Calculated properties

near-interfacial Si-site C in the SiO$_2$/4H-SiC(11$\bar{2}$0) system, 0.9 Å into the 4H-SiC from interface 1, at a site bonded to 3 C + 1 O
functional: TASK
remark: one site in one model; shallow levels aren't counted
stable charge with the Fermi level at the VBM of 4H-SiC: 0.00 e
stable charge with the Fermi level at the CBM of 4H-SiC: -1 e